Computed values

rhombohedral CoAuSn6 [R-3] | r²SCAN | lowest optical phonon at the zone centre (negative if imaginary): 32.27 cm⁻¹
rhombohedral SnSi6C7 [R3], neutral C(i), 28-atom cell, from the pure elements | LDA (remark: doubtful: it includes the strain energy of another functional's geometry) | formation energy: 5.5 eV
trigonal Ni2Ag2In5Bi [P3m1] | AM05 | density of states within about 0.4 eV of the Fermi level: 0.433 states/eV per atom
monoclinic YBiO4 [C2/c], (010) face, 11.0 Å film | HSE | mean distance to the nearest neighbour: 2.041 Å | distance between the film's outermost nuclei: 10.40 Å | shortest distance between two atoms: 1.982 Å
trigonal Ti3CAsN [P-3m1], neutral V(Ti) (next to 3 C), 48-atom cell | PBEsol+DMFT | largest lasting moment of a d shell in the paramagnet: 0.116 μB | largest instantaneous moment of a d shell: 1.549 μB
cubic LiZrRhSn [F-43m], neutral Li(Zr), 32-atom cell, from the pure elements | rVV10 (remark: doubtful: it includes the strain energy of another functional's geometry) | formation energy: 1.7 eV
LaCu2P2 [P-3m1], (10-11) surface, 12.1 Å film | HSE | density of states within about 0.2 eV of the Fermi level: 0.515 states/eV per atom
trigonal Eu2H3Br [P-3m1], (11-20) face, 4.0 Å film | r²SCAN | electron affinity: 1.8 eV
tetragonal Mg3Zr [P4/mmm], neutral Kr(i), 48-atom cell, Zr-rich | GGA-PBEsol | formation energy: 5.9 eV
hexagonal Ti2PBi [P63/mmc], (11-20) face, 7.3 Å film | PET-MAD-S 1.6 (machine-learned potential) | surface energy: 1.5 J/m2
orthorhombic MgHgTe2 [Pmn21], (100) face, 4.6 Å film | SCAN+rVV10 (remark: doubtful: it includes the strain energy of another functional's geometry) | surface energy: 0.3 J/m2
Ti2TaZn6 [P6/mmm], (10-10) surface, 18.9 Å film | GGA-PBEsol | density of states within about 0.2 eV of the Fermi level: 0.903 states/eV per atom